In3PAsSb (Imm2)
functional: PET-OMat-S (machine-learned potential)
atomic volume: 30.7 Å3/atom

HfZrO4 (P-4m2), +4.5% biaxial strain in the (001) plane
functional: PBEsol
remark: without LO-TO splitting
maximum zone-center phonon frequency (no LO-TO splitting): 624 cm^-1

HfZr2S6, sheet, +1.5% uniaxial strain in its plane, at right angles to a shortest lattice vector
functional: LDA
calculated band gap Eg: 1.00 eV

MgZr3 (Pm-3m)
functional: r2SCAN
DOS within ~0.2 eV of EF: 1.064 states/eV per atom
average band velocity magnitude at EF: 2.123 10⁵ m/s

GaInNSb (Pmn2_1)
functional: PBEsol
atomic volume: 19.2 Å3/atom

wurtzite CdS (P6_3mc)
functional: GLLB-SC
calculated band gap Eg: 2.46 eV
measured: band gap = 2.5 eV (wurtzite)

La5Sn3 (P63/mcm), +3% biaxial strain in the (10-10) plane
functional: PBE
DOS within ~0.4 eV of EF: 1.104 states/eV per atom

Al6PN5 (P31m)
functional: PBEsol
VRH shear modulus G: 95.84 GPa
Hill Young's modulus EH: 242.3 GPa
elastic stiffness c11: 310.9 GPa
elastic stiffness c12: 118.9 GPa
elastic stiffness c13: 91.54 GPa